Simulation summary

Compound, Case, Method, Remark, Surface energy [J/m²]
D019 Mg0.25Cd0.75(0001) surface, 7.5 Å thick layer, PBE, doubtful: it includes the strain energy of another functional's geometry, 0.36